Computed values

Calculations on Bi on Ga's site in GaAl3P4 (P-43m) (an ordered alloy) with DD-RSH-CAM yield an emission width at 300 K (hole capture at charge 0) of 0.23 eV.
With DD-r²SCAN, we obtain for a substitutional Pt impurity at the Ga site in GaP (net spin 0 μB at charge -1 and 1 μB at charge -2) (remark: the spin is unsure; a lower electronic state was found; such values missed their lab check) an emission width at 0 K (electron capture at charge -1) of 0.13 eV.
With r²SCAN on HSE06 geometries, we obtain for the B-Li pair (B_{Al}–Li_{Al}) in AlN (charge -1, spin 1/2, about C1 symmetry, nucleus: Al with 4 N at 1.88 to 1.93 Å, 4.31 Å from the atom with the most spin) a quadrupole coupling eQVzz/h of ²⁷Al of 2.80 MHz and a net spin on the atom (in its Voronoi cell) of 0.011 electrons.
With optB86b-vdW, we obtain for monolayer boron phosphide on a polar monolayer of CuInP2Se6 (2×2 on 1×1 cells, the polar layer strained to fit, the polar layer's dipole towards boron phosphide, which lies on its side with the Cu) (remark: not checked against measurements) a valence band maximum relative to the vacuum above of -5.297 eV and a conduction band minimum relative to the vacuum above of -4.458 eV.